DFT results

Crystal & Symmetry & Method & Result & experiment \\
\hline
Zr3Ga2 & P4/mbm & r²SCAN & crystallographic density D$_{x}$ 6.888 g/cm³; mean nearest-neighbor separation 2.714 Å; a 7.333 Å; unit-cell edge length c 3.704 Å; average distance from the Ga site to its first coordination shell 2.544 Å & a = 7.349, c = 3.692 Å (U3Si2 type) \\
La2FeTiSe6 & Fm-3m & GGA-PBEsol & crystallographic density D$_{x}$ 6.364 g/cm³; mean nearest-neighbor separation 2.576 Å; a 9.629 Å; average distance from the Ti site to its 6 nearest neighbors 2.458 Å & - \\
Pb$_{2}$PdO$_{3}$ & Immm, orthorhombic & r²SCAN & crystallographic density D$_{x}$ 10.06 g/cm³; mean nearest-neighbor separation 2.193 Å; a 3.582 Å; b 4.044 Å; unit-cell edge length c 12.96 Å; average distance from the Pb site to its 7 nearest neighbors 2.654 Å & - \\
Zr$_{2}$NiSi & Pmmn, orthorhombic & r²SCAN & crystallographic density D$_{x}$ 6.419 g/cm³; mean nearest-neighbor separation 2.561 Å & - \\